Simulation summary

At the HSE06 level, MnPt$_{3}$(0001) surface (P6$_{3}$/mmc, hexagonal) (4.5 Å slab) shows a net spin moment of 1.35 μB per atom. At the r²SCAN level, FeIr$_{2}$(11$\bar{2}$0) surface (P$\bar{3}$m1, trigonal) (4.0 Å slab) shows a net spin moment of 0.87 μB per atom. According to PBEsol, the (11-20) surface of TbB2 (P6/mmm) (8.0 Å film) has a net spin moment of 2.03 μB per atom. At the GAM level, PtCo$_{2}$Rh$_{3}$Al$_{6}$ (Cmmm, orthorhombic) shows a net spin moment of 0.12 μB per atom. According to HSE06, LaYCu$_{4}$O$_{8}$ (I$\bar{4}$, tetragonal) has a net spin moment of 0.14 μB per atom. According to HSE06, a (110) film of EuIn4 (about 9 Å thick) has a net spin moment of 1.45 μB per atom. According to HISS, FeCoNi$_{2}$Pt$_{4}$ (I4/mmm, tetragonal) has a net spin moment of 1.27 μB per atom. At the PBEsol level, BaSrCo$_{3}$O$_{5}$ (Imm2, orthorhombic) shows a net spin moment of 0.69 μB per atom. At the HSE06 level, FeBiSbF$_{8}$ (Cm, monoclinic) shows a net spin moment of 0.36 μB per atom. According to HSE06, KNaPuCl$_{6}$ (Cm, monoclinic) has a net spin moment of 0.44 μB per atom. At the HSE03 level, the (001) surface of NiGaO3 (R-3) (8.8 Å film) shows a net spin moment of 0.20 μB per atom. At the PBEsol level, Gd$_{3}$YSc$_{4}$O$_{12}$ (Pm, monoclinic) shows a net spin moment of 1.05 μB per atom. At the HSE06 level, WRh$_{2}$Co(100) surface (Ama2, orthorhombic) (8.5 Å slab) shows a net spin moment of 0.35 μB per atom. At the r²SCAN level, Co$_{2}$Pd$_{3}$Ni$_{2}$ (R3m, rhombohedral) shows a net spin moment of 0.95 μB per atom. At the r²SCAN level, MnAl$_{3}$ (P4$_{2}$/mnm, tetragonal) shows a net spin moment of 0.25 μB per atom. At the r²SCAN level, PtNiO$_{2}$(11$\bar{2}$0) surface (R$\bar{3}$m, rhombohedral) (5.7 Å slab) (remark: not the ground state) shows a net spin moment of 0.23 μB per atom. According to rMS-RPBEl, MgLa$_{2}$FeSe$_{6}$ (R$\bar{3}$, rhombohedral) has a net spin moment of 0.14 μB per atom. According to PBEsol, Ni$_{2}$Cu (I4$_{1}$/amd, tetragonal) has a net spin moment of 0.29 μB per atom. According to HSE06+D3(BJ), a two-dimensional (2D) nanosheet of VSn$_{2}$S$_{4}$Se$_{2}$ (C2/m, monoclinic) (1L nanosheet) has a net spin moment of 0.11 μB per atom. At the r²SCAN level, Pt2CoPdNi12 (Fmm2) shows a net spin moment of 0.75 μB per atom. According to r²SCAN, CoNiZnGe (F$\bar{4}$3m, cubic) has a net spin moment of 0.36 μB per atom. At the HSEsol level, Y2CrMnO6 (P21/c) (remark: not the ground state) shows a net spin moment of 0.70 μB per atom. According to PBEsol, RuCoCu$_{2}$(110) surface (P4/mmm, tetragonal) (8.8 Å slab) has a net spin moment of 0.62 μB per atom. At the r²SCAN level, HfNbMn$_{2}$(110) surface (Fm$\bar{3}$m, cubic) (4.3 Å slab) shows a net spin moment of 0.95 μB per atom. At the PBEsol level, TlFeBr$_{3}$ (Pnma, orthorhombic) shows a net spin moment of 0.80 μB per atom. According to LDA, TaCo5 (Cmmm) has a net spin moment of 0.75 μB per atom. According to LDA+U, a two-dimensional (2D) nanosheet of NiTa$_{2}$F$_{12}$ (P$\bar{1}$, triclinic) (number of layers: 2) has a net spin moment of 0.13 μB per atom. According to PBEsol, Co$_{2}$Fe$_{2}$PdPtNi$_{2}$ (P2/m, monoclinic) has a net spin moment of 1.39 μB per atom. According to PBEsol, Hf$_{2}$Zr$_{2}$VN$_{5}$(110) surface (C2/m, monoclinic) (11.9 Å slab) has a net spin moment of 0.06 μB per atom. According to r²SCAN, Co$_{2}$NiAl(100) surface (I$\bar{4}$m2, tetragonal) (9.1 Å slab) has a net spin moment of 0.83 μB per atom. At the HSE06 level, NaMn$_{3}$O$_{6}$ (C2/m, monoclinic) shows a net spin moment of 0.80 μB per atom. According to PBEsol, a (100)-oriented film of Rh$_{4}$Ni$_{5}$ (~8 Å slab cut parallel to {110} of the cubic parent structure, with Fe occupying the outermost Ni sites) has a net spin moment of 0.83 μB per atom.